First-principles data

Calculations on an O atom (bonded to 3 Ga; 3.56 Å from the defect) at an O vacancy holding one H (charge -1; as H on metal; the missing O was bonded to 1 In, 1 Ga and 2 Zn; nearest metals Ga at 1.2 Å, Ga at 1.7 Å, Ga at 2.8 Å, Zn at 3.0 Å and In at 3.3 Å) in amorphous InGaZnO4 (cooled at 3 K/ps) with LAK on r2SCAN geometries (remark: such values missed their lab check; a learned potential made the glass; it may ionize in a larger cell; metals trap two of the electrons, and in HSE06 such forms are almost never as stable as charge +1) yield a quadrupole coupling C_Q of ¹⁷O of 3.38 MHz.